Calculated properties

1. slab of hexagonal wurtzite Zn₀.₆₇Mg₀.₃₃O(0001) in contact on both sides with the B-terminated surface of short-circuited TiB₂(0001) electrodes, 8-cation-layer monodomain film, minority cations ordered in zigzag chains, sharp interfaces, AlB₂-structure TiB₂ electrodes strained to the film lattice: r²SCAN+rVV10 (remark: not checked against measurements; the electrode is strained by up to 7.3%; an electrode reconstructed; carriers spilled into the film in r2SCAN+rVV10, so barriers and fields reflect a pinned band edge, not the interface) zero-field out-of-plane polarisation of the structure at the film centre, referenced to the layered hexagonal structure 88.6 μC cm⁻², electric displacement field at the center of the film 93.3 μC cm⁻²
2. shorted capacitor of wurtzite Al0.67Sc0.33N (0001) on Pt(111) and under W-ended WN(0001), 8 cation planes thick, ordered alloy with zigzag chains of the rarer cation, fcc Pt and NiAs-type WN strained to fit the film, abrupt single-domain model, polarized away from the top interface: r²SCAN+rVV10 (remark: not checked against measurements) zero-field out-of-plane polarisation of the structure at the film centre, referenced to the layered hexagonal structure 114.0 μC cm⁻², electric displacement field at the center of the film 118.3 μC cm⁻², perpendicular strain ε⊥ at the centre of the film, measured from bulk with the same in-plane lattice 1.0 %, average out-of-plane polar cation–anion displacement in the bulk 0.50 angstrom
3. a shorted capacitor of polar (Pca21) Hf0.5Zr0.5O2 (001) between Ti-ended TiN(111) electrodes, 8 cation planes thick, ordered alloy, rock-salt TiN strained to fit the film, abrupt single-domain model, polarization counted from cubic fluorite, with Hf in place of all the outermost cations at its top interface, polarized toward the top interface: r²SCAN+rVV10 (remark: not checked against measurements) zero-field Pz of the mid-film structure (cubic fluorite reference) 54.5 μC cm⁻², electric displacement field at the center of the film 54.7 μC cm⁻², perpendicular strain ε⊥ at the centre of the film, measured from bulk with the same in-plane lattice -0.2 %, average out-of-plane polar cation–anion displacement in the bulk 0.29 angstrom
4. shorted capacitor of wurtzite Al0.67Sc0.33N (0001) on Mo(110) and under Ti-ended TiN(111), 8 cation planes thick, ordered alloy with zigzag chains of the rarer cation, bcc Mo and rock-salt TiN strained to fit the film, abrupt single-domain model, polarized away from the top interface: r²SCAN+rVV10 (remark: not checked against measurements; the top electrode is strained by up to 5.6%) zero-field out-of-plane polarisation of the structure at the film centre, referenced to the layered hexagonal structure 111.0 μC cm⁻², electric displacement field at the center of the film 113.2 μC cm⁻², perpendicular strain ε⊥ at the centre of the film, measured from bulk with the same in-plane lattice 0.6 %
5. shorted FeCAP made of (111)-oriented Pca21 Hf₀.₅Zr₀.₅O₂ and Ru(0001) electrodes, thickness 6 cation planes, ordered alloy, hcp Ru electrodes strained onto the film, abrupt single-domain, P with respect to cubic fluorite, top interface with its first electrode layer replaced by W, P directed away from the top: r²SCAN+rVV10 (remark: not checked against measurements) zero-field Pz of the mid-film structure (cubic fluorite reference) 36.9 μC cm⁻², electric displacement field at the center of the film 38.4 μC cm⁻², perpendicular strain ε⊥ at the centre of the film, measured from bulk with the same in-plane lattice -0.1 %, average out-of-plane polar cation–anion displacement in the bulk 0.17 angstrom
6. shorted Hf₀.₅Zr₀.₅O₂-based FeCAP (Pca21 phase, (111) orientation) with Rh(111) electrodes, 6 cation planes thick, ordered alloy, fcc Rh strained to fit the film, abrupt single-domain model, polarization counted from cubic fluorite, with 1/2 O added and 1/2 H added for each outermost cation at its top interface, polarized away from the top interface: r²SCAN+rVV10 (remark: not checked against measurements) zero-field Pz of the mid-film structure (cubic fluorite reference) 30.6 μC cm⁻², electric displacement field at the center of the film 30.4 μC cm⁻², perpendicular strain ε⊥ at the centre of the film, measured from bulk with the same in-plane lattice 0.0 %, average out-of-plane polar cation–anion displacement in the bulk 0.17 angstrom
7. Mo(110)/wz-Al₀.₆₇Sc₀.₃₃N(0001)/Mo(110) heterostructure under short-circuit conditions, 8 cation planes thick, ordered alloy with zigzag chains of the rarer cation, bcc Mo strained to fit the film, single domain, with 1/3 O added for each outermost cation at its top interface, polarized toward the top interface: r²SCAN+rVV10 (remark: not checked against measurements; an interface reacted) zero-field out-of-plane polarisation of the structure at the film centre, referenced to the layered hexagonal structure 107.6 μC cm⁻², electric displacement field at the center of the film 108.4 μC cm⁻², perpendicular strain ε⊥ at the centre of the film, measured from bulk with the same in-plane lattice 0.3 %
8. tetragonal KNbO₃(001) thin film (space group P4mm) with silver (001) top and bottom electrodes shorted together, 17 cation planes thick, ending in NbO2, fcc Ag strained to fit the film, started as one domain, polarity named as it started: r²SCAN+rVV10 (remark: not checked against measurements; the film split into two opposed domains, so its polarization and field are only means; carriers spilled into the film in r2SCAN+rVV10, so barriers and fields reflect a pinned band edge, not the interface) out-of-plane polarization of the mid-film structure, evaluated at zero field 9.3 μC cm⁻²